Simulation summary

gas-phase reaction SnH3I → SnH3 + I by a collision-limit estimate on ωB97M(2)//PBE0-D3(BJ) (remark: not checked against measurements) -> upper-limit estimate of log10(k_∞ / s⁻¹) at T = 200 °C -14.0, upper-limit estimate of log10(k_∞ / s⁻¹) at T = 300 °C -8.7, upper-limit estimate of log10(k_∞ / s⁻¹) at T = 400 °C -5.1
gas-phase reaction TaF4(OiPr) → TaF3(OiPr) + F by a collision-limit estimate on r²SCAN-D4//PBE0-D3(BJ) (remark: not checked against measurements) -> upper-limit estimate of log10(k_∞ / s⁻¹) at T = 200 °C -47.7, upper-limit estimate of log10(k_∞ / s⁻¹) at T = 300 °C -36.3, upper-limit estimate of log10(k_∞ / s⁻¹) at T = 400 °C -28.4